DFT results

Zn2CdTe3 [Cmc21], (100) surface, 19.7 Å film by HSE06 → ionization potential 5.77 eV
Ti3Ta2Ru4Co [P4mm, No. 99], (110) surface plane, film thickness 4.3 Å by PBEsol → density of states within about 0.2 eV of the Fermi level 0.833 states/eV per atom
Sr2Mg6Zn3 [P-62m], (10-10) surface, 14.7 Å film by HSE06 → theoretical band gap 0.00 eV
GaAl2P2Sb [I-4m2], Hg substituting for Ga, 1 in 5 by r2SCAN → lattice constant a 4.010 Å, lattice constant c 17.47 Å, mean distance from the doped site to its 4 nearest neighbours 2.566 Å, change in volume per atom 1.059 %
BaAuSn3 [I4mm, No. 107] by optB86b-vdW (remark: doubtful: it includes the strain energy of another functional's geometry) → energy of formation -0.58 eV per atom
CaAg4P2 [Cmmm], neutral P vacancy, 35-atom cell, from the pure elements by HSE06 (remark: doubtful: it includes the strain energy of another functional's geometry) → defect formation energy 0.21 eV
PbHgZn2Te4 [Pmm2], neutral Te vacancy (next to 2 Hg and 2 Zn), 32-atom cell by CAM-B3LYP → theoretical widest gap near the Fermi level 3.268 eV, theoretical gap between filled and empty levels 3.268 eV
Ba5Nb4O15 [P-3m1, No. 164] by DD-r²SCANH → theoretical widest gap near the Fermi level 5.020 eV, theoretical gap between filled and empty levels 5.020 eV [experiment: band gap 3.8 eV]